Simulation summary

formula & space group & system & method & computed E$_{g}$ [eV] & measured \\
\hline
trigonal Al$_{2}$CGeZn & P3m1, #156 & - & DFT-PBEsol & 0.00 & - \\
orthorhombic lanthanum aluminate & Imma, #74 & -1% biaxial strain in the (001) plane & DFT (LDA) & 3.56 & unstrained LaAlO3 (amorphous): band gap 5.6 eV \\
trigonal O$_{9}$Pb$_{3}$SnTi$_{2}$ & P-3m1, #164 & - & vdW-DF-cx & 2.31 & - \\
Pt2Mo-type Ni$_{2}$V & Immm, #71 & -2% uniaxial strain along [010] & MS2 & 0.00 & - \\
cubic ordered AlSb$_{0.25}$P$_{0.75}$ & P-43m, #215 & +1% uniaxial strain along [001] & GW (G0W0@PBE) & 1.15 & - \\
monoclinic ordered PbZnS$_{1.75}$Se$_{0.25}$ & Cm, #8 & - & HSE06@PBE & 2.55 & - \\
cubic platinum diarsenide & Pa-3, #205 & - & DFT-HSE06 & 0.71 & band gap 0.8 eV (thermal gap) \\
tetragonal aluminum niobate & P-4m2, #115 & - & DFT-r2SCAN & 2.56 & - \\
Ga$_{6}$S$_{3}$Se$_{2}$Te & - & two-dimensional structure & HSE06@PBE & 2.69 & - \\
BiGe$_{2}$S$_{5}$Sb & - & two-dimensional structure, +0.75% biaxial strain in its plane & PW91 & 0.62 & - \\
rhombohedral AsBrMg$_{2}$ & R3m, #160 & - & PBE0 & 1.49 & - \\
trigonal Ge$_{2}$SbTe$_{5}$V & P3m1, #156 & -2.25% biaxial strain in the (0001) plane & rev-vdW-DF2 & 0.00 & - \\
cubic perovskite barium titanate & - & - & PBE0 & 3.88 & band gap 3.41 eV (thermal gap from high-temperature equilibrium conductivity (above 600 C), conductivity minimum vs PO2) \\
monoclinic BiGe$_{2}$Sb$_{3}$Te$_{8}$ & Cm, #8 & at 1.5 GPa & HSE03 & 0.00 & - \\
BiSb$_{5}$Te$_{9}$ & - & two-dimensional structure, +1% uniaxial strain along a shortest lattice vector & HSE06@PBE & 1.01 & - \\
rhombohedral C$_{4}$Ge$_{3}$PbSi$_{6}$ & R3m, #160 & on the lattice of SnSi6C4Ge3 & DFT-PBE & 0.00 & - \\
monoclinic Cr$_{2}$Hf$_{4}$N$_{7}$V & C2/m, #12 & - & DFT-PBEsol & 0.00 & - \\
rhombohedral B$_{2}$CdO$_{6}$Zr & R-3, #148 & -1% biaxial strain in the (0001) plane & HSE06@PBE & 5.59 & - \\
hexagonal GaN$_{3}$Sc$_{2}$ & P-6m2, #187 & - & BLYP & 0.85 & - \\
trigonal SeTe$_{5}$Zn$_{6}$ & P-3m1, #164 & - & DFT-HSE06 & 0.00 & - \\
chalcopyrite lithium indium telluride & - & +4.5% biaxial strain in the (001) plane, other dimensions held & DFT-PBEsol & 1.25 & unstrained LiInTe2 (tetragonal, I-42d): band gap 1.5 eV (direct) \\
theta-Al2O3 & C2/m & +2% uniaxial strain along [001], other dimensions held & DFT-PBE & 4.15 & unstrained Al2O3 (θ, C2/m): band gap 7.4 eV \\
monoclinic CdO$_{2}$Sn & Cm, #8 & - & HSE06@PBE & 1.78 & - \\
BSb & F-43m & - & DFT-HSE06 & 1.31 & - \\